{"compound": "Nb2W4Mo3", "space_group": "P-3m1, no. 164", "method": "MS-B86bl", "average DOS within approximately ±0.2 eV of the Fermi level [states/eV per atom]": 0.473}
{"compound": "Ti3C2N", "space_group": "Immm, no. 71", "method": "OFR2", "computed bandgap [eV]": 0.00}
{"compound": "TaMoIr2Co4", "space_group": "Amm2", "method": "PBEsol", "net spin moment [μB per atom]": 0.05}
{"compound": "C6H7NO3", "space_group": "P21/m, no. 11", "system": "at 1.5 gigapascals", "method": "rVV10", "wavenumber of the lowest-lying optical phonon at the Brillouin zone centre (negative if imaginary) [1/cm]": 59.68}
{"compound": "BaAgLiSe2", "space_group": "Cmme, no. 67", "method": "r²SCAN+D3(BJ)", "computed minimum direct band gap [eV]": 1.942}
{"compound": "C16H10HgN4O2", "space_group": "P-1, no. 2", "system": "at 4.5 gigapascals", "method": "r²SCAN+D3(BJ)", "hole conductivity effective mass (directional harmonic mean) [m0]": 1.244}
{"compound": "AgCd2GaS2Se2", "space_group": "Cm, no. 8", "method": "HSE06", "computed bandgap [eV]": 0.99}
{"compound": "FeNiP", "space_group": "P-62m, no. 189", "method": "MACE-MPA-0 (machine-learned potential)", "enthalpy of formation [eV per atom]": -0.48}
{"compound": "NaLiV2S4", "space_group": "P-3m1, no. 164", "method": "PBEsol", "enthalpy of formation [eV per atom]": -1.20}
{"compound": "MoWSb3", "space_group": "Cm, no. 8", "system": "at 1 gigapascals", "method": "SCAN", "average DOS within approximately ±0.2 eV of the Fermi level [states/eV per atom]": 0.392}
{"compound": "Hf2GeSiO8", "space_group": "I-4, no. 82", "method": "WC", "computed minimum direct band gap [eV]": 4.671}
{"compound": "V3WC4", "space_group": "P4/mmm", "method": "PBEsol", "remark": "doubtful", "polycrystalline shear modulus in the Voigt-Reuss-Hill approximation [GPa]": 227.1, "E_Hill [GPa]": 557.8, "elastic stiffness coefficient c33 [GPa]": 764.0, "ν_VRH": 0.228, "longitudinal wave speed cL in a polycrystal [km/s]": 8.611, "polycrystalline transverse sound velocity [km/s]": 5.111}